Simulation summary

Sc4GaC2S in P-6m2; r2SCAN; 450 nm reflectance: 35 %; 550 nm reflectance: 41 %; 633 nm reflectance: 44 %; 650 nm reflectance: 45 %
LaPd5As2 in Immm; r2SCAN; 450 nm reflectance: 43 %; 550 nm reflectance: 46 %; 633 nm reflectance: 48 %; 650 nm reflectance: 50 %
LaY4S6 (lanthanum yttrium sulfide) in Cmcm; r2SCAN; 450 nm reflectance: 12 %; 550 nm reflectance: 11 %; 633 nm reflectance: 42 %; 650 nm reflectance: 46 %
Sc-Pd-Ga compound Sc2PdGa8 in P4/mmm; r2SCAN; 450 nm reflectance: 64 %; 550 nm reflectance: 65 %; 633 nm reflectance: 63 %; 650 nm reflectance: 62 %
SrLa2Mg3 in P4/mmm; r2SCAN; 450 nm reflectance: 52 %; 550 nm reflectance: 59 %; 633 nm reflectance: 58 %; 650 nm reflectance: 58 %
Ti-Sn compound Ti5Sn3 in P63/mcm; r2SCAN; 450 nm reflectance: 40 %; 550 nm reflectance: 50 %; 633 nm reflectance: 54 %; 650 nm reflectance: 55 %
LaNi2GaGe (lanthanum nickel gallium germanide) in P4/nmm; r2SCAN; 450 nm reflectance: 41 %; 550 nm reflectance: 50 %; 633 nm reflectance: 56 %; 650 nm reflectance: 57 %
SrGa2Sb2 in R-3m; r²SCAN+rVV10; 450 nm reflectance: 50 %; 550 nm reflectance: 45 %; 633 nm reflectance: 44 %; 650 nm reflectance: 43 %
Hf-Ir-Pd-Zn compound HfIrPdZn in F-43m; r2SCAN; 450 nm reflectance: 38 %; 550 nm reflectance: 43 %; 633 nm reflectance: 50 %; 650 nm reflectance: 53 %
Y-Ag-Al compound Y2AgAl in P4/mmm; r2SCAN; 450 nm reflectance: 44 %; 550 nm reflectance: 49 %; 633 nm reflectance: 52 %; 650 nm reflectance: 52 %
MgTi3N in Pm-3m; r2SCAN; 450 nm reflectance: 44 %; 550 nm reflectance: 57 %; 633 nm reflectance: 54 %; 650 nm reflectance: 52 %
BaZn2Ge2 in I4/mmm; r2SCAN; 450 nm reflectance: 49 %; 550 nm reflectance: 56 %; 633 nm reflectance: 60 %; 650 nm reflectance: 62 %
Y-Hf-Pd compound YHfPd2 in P4/mmm; r2SCAN; 450 nm reflectance: 33 %; 550 nm reflectance: 44 %; 633 nm reflectance: 56 %; 650 nm reflectance: 57 %
Zr-Ta-Rh compound Zr5TaRh6 in C2/m; r2SCAN; 450 nm reflectance: 48 %; 550 nm reflectance: 51 %; 633 nm reflectance: 53 %; 650 nm reflectance: 53 %
Y2ZnIn in P4/mmm; r2SCAN; 450 nm reflectance: 56 %; 550 nm reflectance: 55 %; 633 nm reflectance: 56 %; 650 nm reflectance: 57 %
Sc-Pd-Zn compound Sc5Pd4Zn in P4/mmm; r2SCAN; 450 nm reflectance: 27 %; 550 nm reflectance: 38 %; 633 nm reflectance: 57 %; 650 nm reflectance: 60 %
NbV3C2As2 in P3m1; r2SCAN; 450 nm reflectance: 43 %; 550 nm reflectance: 53 %; 633 nm reflectance: 56 %; 650 nm reflectance: 56 %
Ca-Mg-In compound CaMgIn6 in P-6m2; r2SCAN; 450 nm reflectance: 85 %; 550 nm reflectance: 85 %; 633 nm reflectance: 86 %; 650 nm reflectance: 87 %
Ag-Ga-Sn compound AgGaSn in Cm; r2SCAN; 450 nm reflectance: 79 %; 550 nm reflectance: 79 %; 633 nm reflectance: 80 %; 650 nm reflectance: 80 %
Ca2Y3Se6 (calcium yttrium selenide) in C2/m; r²SCAN+rVV10; 450 nm reflectance: 21 %; 550 nm reflectance: 16 %; 633 nm reflectance: 14 %; 650 nm reflectance: 13 %
Ba-Ni-Al compound BaNi3Al2 in P6/mmm; r2SCAN; 450 nm reflectance: 39 %; 550 nm reflectance: 49 %; 633 nm reflectance: 63 %; 650 nm reflectance: 65 %
ordered ScTe0.5Se0.5 in R-3m; r2SCAN; 450 nm reflectance: 21 %; 550 nm reflectance: 28 %; 633 nm reflectance: 46 %; 650 nm reflectance: 49 %
Sr3Rh2Sb3 (strontium rhodium antimonide) in Cmcm; r²SCAN+rVV10; 450 nm reflectance: 33 %; 550 nm reflectance: 34 %; 633 nm reflectance: 41 %; 650 nm reflectance: 42 %
La3Rh2Pt7 in R-3m; r2SCAN; 450 nm reflectance: 56 %; 550 nm reflectance: 61 %; 633 nm reflectance: 63 %; 650 nm reflectance: 63 %
Ca2AgGe2Si in Fmmm; r2SCAN; 450 nm reflectance: 49 %; 550 nm reflectance: 46 %; 633 nm reflectance: 41 %; 650 nm reflectance: 41 %
Zr4AsN2S in P-6m2; r2SCAN; 450 nm reflectance: 55 %; 550 nm reflectance: 51 %; 633 nm reflectance: 57 %; 650 nm reflectance: 58 %
Mg3Sn in P63/mmc; r2SCAN; 450 nm reflectance: 78 %; 550 nm reflectance: 76 %; 633 nm reflectance: 78 %; 650 nm reflectance: 79 %
ZrGe (zirconium germanide) in Cmcm; r2SCAN; 450 nm reflectance: 46 %; 550 nm reflectance: 50 %; 633 nm reflectance: 50 %; 650 nm reflectance: 51 %
LaRh2As2 (lanthanum rhodium arsenide) in I4/mmm; r2SCAN; 450 nm reflectance: 46 %; 550 nm reflectance: 52 %; 633 nm reflectance: 51 %; 650 nm reflectance: 51 %
CaY2GeC in P4/mmm; r2SCAN; 450 nm reflectance: 39 %; 550 nm reflectance: 41 %; 633 nm reflectance: 42 %; 650 nm reflectance: 42 %
Y4Si7 in Pmm2; r2SCAN; 450 nm reflectance: 53 %; 550 nm reflectance: 53 %; 633 nm reflectance: 57 %; 650 nm reflectance: 57 %
Sc-Co-Al-Sn compound Sc3CoAl3Sn2 in P-62m; r2SCAN; 450 nm reflectance: 49 %; 550 nm reflectance: 49 %; 633 nm reflectance: 48 %; 650 nm reflectance: 48 %